## Al substituting for Ga near the a-Al2O3/a-InGaZnO4 interface, 0.4 angstroms inside the InGaZnO4 (amorphous) from interface 1
TASK results
remark: one site in one model; shallow levels aren't counted
only stable charge state within the gap of amorphous InGaZnO4: 0.00 e

## C_O near the a-SiO2/a-InGaZnO4 interface (model 2), 4.0 angstroms inside the InGaZnO4 (amorphous) from interface 1
hybrid DFT (HSE06) results
remark: one site in one model; shallow levels aren't counted; includes a wider rearrangement of the stack
only stable charge state within the gap of amorphous InGaZnO4: 4 e

## V_O–F complex near the a-HfO2/a-InGaZnO4 interface, 0.8 angstroms inside the InGaZnO4 (amorphous) from interface 1
hybrid DFT (HSE06) results
remark: one site in one model; shallow levels aren't counted; includes a wider rearrangement of the stack
only stable charge state within the gap of amorphous InGaZnO4: 1 e